Calculated properties

1. C15 TaV2 (space group Fd-3m), -0.8% biaxial strain in the (111) plane: HISS lowest zone-center optical phonon frequency (negative if imaginary) -57.49 cm-1
2. rhombohedral Pt4Ge4Te3S (space group #146): r²SCAN+SOC formation energy -0.46 eV per atom
3. Zr6CuAg (space group Pm-3): GGA-PBEsol average DOS within approximately ±0.2 eV of the Fermi level 1.302 states/eV per atom, VRH shear modulus G 39.63 GPa, aggregate Young's modulus Y (VRH) 106.2 GPa, elastic stiffness coefficient c11 199.0 GPa, elastic stiffness coefficient c12 66.13 GPa, elastic stiffness coefficient c44 27.65 GPa
4. tetragonal Cd5Cu (space group #123): r²SCAN (remark: without LO-TO splitting) maximum zone-center phonon frequency (no LO-TO splitting) 150 cm-1
5. orthorhombic RbLiNa2SeS (space group #44): HSE (remark: without LO-TO splitting) maximum zone-center phonon frequency (no LO-TO splitting) 372 cm-1
6. FeInAl2 (space group I4/mmm): HSE (remark: doubtful; without LO-TO splitting) maximum zone-center phonon frequency (no LO-TO splitting) 266 cm-1
7. trigonal CsZnBiF6 (space group #149), -1.5% equibiaxial strain in (10-10), other strain components zero: r²SCAN lowest zone-center optical phonon frequency (negative if imaginary) -66.95 cm-1, relative permittivity εr (electronic contribution, averaged over directions) 2.241, n∞ (orientational average) 1.497
8. rhombohedral Be3CdZn3Se7 (space group #160): HSE theoretical smallest valence-to-conduction band gap at the same k-point 2.317 eV
9. Al5As4Sb (space group I-4): MGGAC theoretical smallest valence-to-conduction band gap at the same k-point 2.546 eV
10. monoclinic In2Al2NP3 (space group #5): PET-OMAD-S (machine-learned potential) formation energy -0.41 eV per atom
11. tetragonal RbNaZn2P2 (space group #99): GGA-PBEsol formation energy -0.39 eV per atom
12. tetragonal Ti4WIn3 (space group #123): GGA-PBEsol bulk modulus K 120 GPa